| Formula | Space group | Case | Theory | Remark | Result |
|---|---|---|---|---|---|
| bare Ru(0001) slab | - | reaction [C4H9S]* + HfCp(NMe2)3 → NMe2* + [C4H9S]Hf(C5H5)(NMe2)2 (HfCp(NMe2)3 = (cyclopentadienyl)tris(dimethylamido)hafnium) at a full inhibitor layer of butanethiol (bound by BuSH → C4H9S* + ½ H2; 5.7 per nm²), 1.57 nm² cell, gas at 10 Pa | transition-state theory on optB88-vdW//r²SCAN+rVV10 | not checked against measurements; a structure isn't fully relaxed; a surface atom is drawn up, over an unknown barrier; an inhibitor lifts off the surface, over an unknown barrier; from a constrained structure, not a true saddle; with estimated vibrations | log10 of the rate constant of the reaction from the adsorbed state in s⁻¹ (250 °C) -49.2 |
| Si | - | (Zn(Si) + Ge(Si)) complex, charge 0, spin 1, about Cs symmetry, nucleus: Si with 3 Si at 2.35 to 2.36 Å and 1 Ge at 2.40 Å, 2.4 Å from the atom with the most spin, mean of 2 alike | PBEsol on HSE06 geometries | the ground state is unsure; the isotropic part lacks core polarization | isotropic ²⁹Si hyperfine coupling a -2.33 MHz; axial ²⁹Si hyperfine coupling b (A∥ = a + 2b) -2.18 MHz |
| ScAl | Pm-3m | O trapped at a vacancy of Sc, O next to 2 Al and 3 Sc | r2SCAN meta-GGA | - | vibrational energy ħω of O in the fixed host (lowest of three modes) 40 meV; vibrational energy ħω of O in the fixed host (middle of three modes) 43 meV; vibrational energy ħω of O in the fixed host (highest of three modes) 74 meV |
| HfO2 | Pca21 | Ba on Hf's site | HSE06 hybrid DFT | a further charge may be stable | highest stable charge 0.00 e; lowest stable charge -2 e |
| contact between hcp Ru(0001) (bottom) and fcc Ir(111) (top) | - | the lowest in energy of 3 small samples, listed from the bottom up, strained by up to 0.3%, close-packed rows parallel, with about 50% of the atoms exchanged at random between the two interfacial planes | r²SCAN + Landauer transport | this method missed its lab check on sharp joins of pure metals; the mixing is imposed, and needn't be stable | specific resistance 0.320 fΩ m²; mean electron reflection probability (incident from the lower Ru) 32.5 %; mean electron reflection probability (incident from the upper Ir) 40.2 %; Landauer conductance per area 1.137 ×10¹⁵ S/m² |
| amorphous InGaZnO4 of low density (5.24 g/cm³) | - | Zn atom (bonded to 4 O; 2.47 Å from the defect) at interstitial H (charge +1; as a hydroxyl; nearest metals Zn at 2.5 Å, Zn at 2.6 Å, Zn at 2.6 Å, In at 2.7 Å and In at 3.2 Å) | r2SCAN meta-GGA | such values missed their lab check; a learned potential made the glass; includes a lasting rearrangement of the glass | quadrupole coupling C_Q of ⁶⁷Zn 18.2 MHz; field-gradient asymmetry η 0.62 |
| Br⁻ + AsFBr⁺ ion-pair channel of gas-phase AsFBr2 under electron impact | - | - | CCSD(T)//ωB97X-D3(BJ) | not checked against measurements | thermochemical threshold energy at 0 K 8.03 eV |
| RuO4 adsorbed on a free monolayer of MoS2, with one top S in 16 missing | - | coverage 0.72 per nm², intact | ωB97M-V//r²SCAN+rVV10 | not checked against measurements; at best metastable, as a reacted form is lower in r2SCAN+rVV10 | adsorption energy (negative if bound) -0.38 eV |